DFT results

HSE run on Ba2Cu2SSe2 (C2/m, #12) finished: calculated widest gap near the Fermi level = 2.000 eV, calculated gap between filled and empty levels = 2.000 eV
MACE-MPA-0+D3(BJ) (machine-learned potential) run on K2LiAg3V2O8 (P-4, #81) (remark: doubtful: it relaxed to a cell whose proportions differ from the given one's by over 8%) finished: highest zone-centre vibration of the computed cell = 791.1 cm⁻¹, energy of mixing from KAg2VO4 and KLi2VO4 in the I-42m structure = 7.045 meV/atom
GGA-PBEsol run on Y3CoAl3Sn2 (P31m), neutral Al vacancy, 27-atom cell finished: density of states within about 0.4 eV of the Fermi level = 0.433 states/eV per atom
HSE12s run on ThPtAl (P31m) finished: density of states within about 0.4 eV of the Fermi level = 0.396 states/eV per atom
HSE run on ordered Mg0.1Cd0.1Zn0.8Te (P1, #1), neutral interstitial H atom, 40-atom simulation cell finished: calculated gap between filled and empty levels = 0.000 eV
PBEsol+DMFT run on Sr3CoPtO6 (R-3c), Fe substituting for Co, 1 in 4 finished: largest lasting moment of a d shell in the paramagnet = 3.824 μB, largest instantaneous moment of a d shell = 3.847 μB
HSE run on AmP (Fm-3m), (110) surface, 10.0 Å film finished: calculated band gap = 0.00 eV
HSE run on MnCoAlB2 (Amm2, #38) finished: density of states within about 0.2 eV of the Fermi level = 0.273 states/eV per atom
r²SCAN run on Sc3RhAl3Si2 (P-62m, #189), (10-10)-oriented surface, thickness t = 22.8 Å finished: mean distance to the nearest neighbour = 2.617 Å, distance between the film's outermost nuclei = 21.62 Å, shortest distance between two atoms = 2.524 Å
vdW-DF2 run on AuZn5 (P-62m, #189), (10-10)-oriented surface, thickness t = 12.4 Å finished: work function = 4.23 eV
r²SCAN run on La3RhPt2In3 (P-62m, #189), (10-10)-oriented surface, thickness t = 19.9 Å finished: density of states within about 0.2 eV of the Fermi level = 0.674 states/eV per atom
r²SCAN+rVV10 run on orthorhombic FeSi2, Be dopant on a Si site (site 1 of 2), doped with 6.25% beryllium finished: net spin moment of the cell = 2 μB, largest spin moment on one atom = 1.266 μB
HSE run on lithium niobate-type MgTiO3, (11-20)-oriented surface, thickness t = 7.6 Å finished: calculated band gap = 4.77 eV; vs lab value: bulk MgTiO3 (geikielite, R-3): band gap 3.7 eV
SG4 run on CaPdPtGe2 (P4/nmm, #129), (100)-oriented surface, thickness t = 8.6 Å finished: work function = 3.98 eV
r²SCAN run on ordered Mg0.25Hg0.25Zn0.5S (I-42m, #121), P dopant on a S site, substituted fraction x = 1/16 finished: calculated widest gap near the Fermi level = 1.716 eV, calculated gap between filled and empty levels = 0.000 eV
HSE run on Y2FeNiGe4 (Amm2, #38), (010)-oriented surface, thickness t = 10.2 Å (remark: doubtful: it includes the strain energy of another functional's geometry) finished: surface energy = 0.56 J/m²
r²SCAN+rVV10 run on Nb6MnAl (Pm-3, #200), Co dopant on a Mn site, substituted fraction x = 1/4 finished: substitution energy = -0.32 eV
HSE run on bct Sn (I4/mmm, #139) finished: calculated band gap = 0.00 eV; vs lab value: Sn (α): band gap 0.0 eV (300 K, direct)
PBEsol+D3(BJ) run on CsAgSe4 (P212121), (001) surface, 13.9 Å film (remark: doubtful: it includes the strain energy of another functional's geometry) finished: surface energy = 0.36 J/m²
optB88-vdW run on Ti2NbSn (Ama2, #40), neutral missing Ti atom (site 1 of 2), pure-element reservoirs, 32-atom supercell (remark: doubtful: it includes the strain energy of another functional's geometry) finished: formation energy = 1.53 eV
mBEEF run on SrSiS3 (Pm-3m, #221) finished: volume = 20.1 Å³ per atom
GGA-PBEsol run on MnCu2O5 (C2/m), neutral Cu-on-Mn antisite, 32-atom cell finished: density of states within about 0.4 eV of the Fermi level = 0.572 states/eV per atom
GGA-PBEsol run on HPbOI (Pnma, #62), Sb dopant on a Pb site, doped with 12.5% antimony finished: calculated widest gap near the Fermi level = 1.811 eV, calculated gap between filled and empty levels = 0.403 eV
HSE run on Fe3Ga2 (R-3m, #166), (10-11)-oriented surface, thickness t = 6.7 Å finished: density of states within about 0.2 eV of the Fermi level = 0.236 states/eV per atom, spin polarisation near the Fermi level = -7.57 %, largest spin moment on one atom = 3.205 μB